Calculated properties

Q: What does r2SCAN give for Hf₆N₅ (C2/m)?
A: The Drude plasma frequency calculated with r2SCAN is 4.05 eV, the r2SCAN resistivity of a square wire of width 8 nm at 300 K is 50.7 uOhm cm, the r2SCAN electron-phonon resistivity at 77 K in the Ziman approximation is 5.04 uOhm cm, the Drude relaxation time at 300 K (r2SCAN) is 7.5 fs, the temperature coefficient of the phonon-limited resistivity at 300 K in r2SCAN is 0.420 % per K and the ratio of the resistivity along the least conductive direction to that along the most conductive is 1.47.

Task: estimate the the bands' velocities (r²SCAN, with PBEsol's spin-orbit correction) result for Ti₅Re₄Al (R-3m) (spin-orbit: if heavy).
Answer: Drude plasma frequency calculated with r2SCAN 2.43 eV

Q: What does r2SCAN give for CsCl-type ScIr?
A: The Drude plasma frequency calculated with r2SCAN is 3.55 eV, the r2SCAN resistivity of a square wire of width 8 nm at 300 K is 30.6 uOhm cm, the r2SCAN electron-phonon resistivity at 77 K in the Ziman approximation is 0.50 uOhm cm, the Drude relaxation time at 300 K (r2SCAN) is 121.5 fs, the relative temperature coefficient of the electron-phonon resistivity, d(ln ρ)/dT, at 300 K is 0.371 % per K and the ratio of the largest to the smallest principal resistivity calculated with r2SCAN is 1.00.

Q: What does r2SCAN give for TiPd₂Al₃ (P4/mmm)?
A: The Drude plasma frequency calculated with r2SCAN is 4.45 eV, the r2SCAN resistivity of a square wire of width 8 nm at 300 K is 32.6 uOhm cm, the phonon-limited electrical resistivity at 77 K from the Ziman formula is 2.58 uOhm cm, the Drude relaxation time at 300 K (r2SCAN) is 13.9 fs, the temperature coefficient of the phonon-limited resistivity at 300 K in r2SCAN is 0.373 % per K and the ratio of the largest to the smallest principal resistivity calculated with r2SCAN is 1.19.

Task: estimate the r2SCAN result for NdSb (Fm-3m).
Answer: Drude plasma frequency calculated with r2SCAN 2.17 eV, r2SCAN resistivity of a square wire of width 8 nm at 300 K 94.1 uOhm cm, r2SCAN electron-phonon resistivity at 77 K in the Ziman approximation 4.78 uOhm cm, Drude relaxation time at 300 K (r2SCAN) 38.0 fs, temperature coefficient of the phonon-limited resistivity at 300 K in r2SCAN 0.353 % per K and ratio of the largest to the smallest principal resistivity calculated with r2SCAN 1.00

Q: What does r2SCAN give for NbVC (P3m1)?
A: The Drude plasma frequency calculated with r2SCAN is 2.78 eV, the r2SCAN resistivity of a square wire of width 8 nm at 300 K is 53.2 uOhm cm, the r2SCAN electron-phonon resistivity at 77 K in the Ziman approximation is 2.83 uOhm cm, the Drude relaxation time at 300 K (r2SCAN) is 22.0 fs, the temperature coefficient of the phonon-limited resistivity at 300 K in r2SCAN is 0.421 % per K and the ratio of the largest to the smallest principal resistivity calculated with r2SCAN is 1.23.

Task: estimate the r2SCAN result for ZrReSi (P-62m).
Answer: Drude plasma frequency calculated with r2SCAN 2.27 eV, r2SCAN resistivity of a square wire of width 8 nm at 300 K 37.9 uOhm cm, r2SCAN electron-phonon resistivity at 77 K in the Ziman approximation 5.03 uOhm cm, electron momentum relaxation time at 300 K (Drude model) 20.14 fs, temperature coefficient of the phonon-limited resistivity at 300 K in r2SCAN 0.394 % per K and ratio of the largest to the smallest principal resistivity calculated with r2SCAN 2.88

Task: estimate the the bands' velocities (r²SCAN, with PBEsol's spin-orbit correction) result for Ti2WGe2 (P4/mbm) (spin-orbit: if heavy).
Answer: Drude plasma frequency calculated with r2SCAN 2.00 eV

Q: What does the bands' velocities (r²SCAN, with PBEsol's spin-orbit correction) give for Th₂Hg₃Sn₃ (Pmmm)?
A: The Drude plasma frequency calculated with r2SCAN is 4.72 eV.

Q: What does r2SCAN give for Y₃ZrN₄ (Cmmm)?
A: The Drude plasma frequency calculated with r2SCAN is 4.80 eV, the r2SCAN resistivity of a square wire of width 8 nm at 300 K is 34.1 uOhm cm, the r2SCAN electron-phonon resistivity at 77 K in the Ziman approximation is 0.97 uOhm cm, the Drude relaxation time at 300 K (r2SCAN) is 12.9 fs, the temperature coefficient of the phonon-limited resistivity at 300 K in r2SCAN is 0.468 % per K and the ratio of the largest to the smallest principal resistivity calculated with r2SCAN is 1.03.

Q: What does r2SCAN give for Ca₂Zn₂Si₃ (Cmcm)?
A: The Drude plasma frequency calculated with r2SCAN is 2.35 eV, the r2SCAN resistivity of a square wire of width 8 nm at 300 K is 59.0 uOhm cm, the r2SCAN electron-phonon resistivity at 77 K in the Ziman approximation is 14.57 uOhm cm, the Drude relaxation time at 300 K (r2SCAN) is 10.1 fs, the temperature coefficient of the phonon-limited resistivity at 300 K in r2SCAN is 0.362 % per K and the ratio of the largest to the smallest principal resistivity calculated with r2SCAN is 4.42.

Q: What does r2SCAN give for Hf4AlC2 (Cmcm)?
A: The Drude plasma frequency calculated with r2SCAN is 3.61 eV, the r2SCAN resistivity of a square wire of width 8 nm at 300 K is 27.9 uOhm cm, the r2SCAN electron-phonon resistivity at 77 K in the Ziman approximation is 4.55 uOhm cm, the Drude relaxation time at 300 K (r2SCAN) is 11.5 fs, the temperature coefficient of the phonon-limited resistivity at 300 K in r2SCAN is 0.407 % per K and the ratio of the resistivity along the least conductive direction to that along the most conductive is 2.35.